Q: What does r2SCAN give for the (112) HfMnAs surface (Pnma)?
A: The surface energy per unit area is 1.5 J m-2.

Task: estimate the r²SCAN+rVV10 result for NbNF2 (P-3m1).
Answer: formation energy -2.3 eV/atom